Task: estimate the r2SCAN meta-GGA result for Ga1 Pt2 Ta1 in P4/mmm.
Answer: atomic volume 15.4 Å3/atom

Task: estimate the r2SCAN meta-GGA result for Ge3 Rh4 Si1 in Pm.
Answer: DOS(EF) 0.46 per eV per atom

Q: What does r2SCAN meta-GGA give for Cd1 O4 Rb6 in P63mc?
A: The atomic volume is 22.5 Å3/atom.

Task: estimate the r2SCAN meta-GGA result for Mo5 V1 W2 in I4/mmm.
Answer: reflectance at a wavelength of 450 nm 56 %, reflectance at a wavelength of 550 nm 57 %, reflectance at a wavelength of 633 nm 60 % and reflectance at a wavelength of 650 nm 61 %

Task: estimate the r2SCAN meta-GGA result for Ba2Sr2Pt3 in C2/m.
Answer: imaginary part of the dielectric constant due to interband transitions at 3 eV 9.7 and imaginary part of the dielectric constant due to interband transitions at 5 eV 5.1

Task: estimate the r2SCAN+U result for Fe1 Mn3 O14 Sr6 in Amm2.
Answer: C44 80.4 GPa, C55 80.4 GPa and C66 88.8 GPa

Task: estimate the r2SCAN meta-GGA result for Ga1 Hf2 Pt9 in P4/mmm.
Answer: shortest Pt–Ga distance 2.79 Å, closest Pt–Pt contact distance 2.79 Å and shortest Hf–Pt distance 2.80 Å

Q: What does r2SCAN meta-GGA give for K2 Np2 O7 in Imma?
A: The shortest Np–O distance is 1.84 Å and the shortest K–O distance is 2.62 Å.

Q: What does r2SCAN+U give for Cd1 Cl6 K1 U1 in P-31c?
A: The magnetisation μ0M is 0.12 T.

Task: estimate the r2SCAN meta-GGA result for Au1 In3 Sr1 in I4mm.
Answer: spectral width of the indefinite-permittivity range 0.00 eV and mean interband ε″ (800–2500 nm) 21

Task: estimate the r2SCAN+rVV10 result for Br6 Ca1 Li1 Y1 in P-31c.
Answer: electron effective mass in the ab plane 1.4 m₀ and effective mass of electrons along the crystallographic c axis 2.8 m₀

Q: What does r2SCAN meta-GGA give for Co2 N1 Ru1 Zn1 in P4/mmm?
A: The unscreened Drude ħω_p is 2.71 eV, the minimum principal-axis bare plasma energy ħω_p,min is 2.64 eV, the first (lowest) plasmon energy is 13.90 eV, the Q_LSP (−ε′/ε″) at 633 nm is 0.17, the solar absorptivity of the opaque material is 43 % and the T_lum (film thickness 10 nm) is 27 %.